Computed values

r2SCAN+rVV10 run on clean Si(111)-2×2 with adatoms, band of the rock of CH3 bonded to Si (mixed with the wag of SiH2 bonded to C and Si; 2 modes per cell) at the reacting site after the step SiH3CH3(g) → SiH2CH3* + H* (at an adatom and the nearest rest atom (bare Si and bare Si)), cell area 1.5 nm² (remark: the product may have lower forms) finished: intensity-weighted centroid of the harmonic frequencies = 874 cm⁻¹, ω_harm (D in place of H) = 680 cm⁻¹
PBEsol at r2SCAN's lattice run on alpha-quartz silicon dioxide, defect pair of germanium on the silicon site and hydrogen at an interstitial site, charge +1, C1 symmetry, local vibrational mode: the highest of 2, mainly a stretch of O-H (remark: rough, as the stretch pulls hard on its neighbours) finished: harmonic vibrational frequency (72-site supercell, single k-point) = 3135 cm⁻¹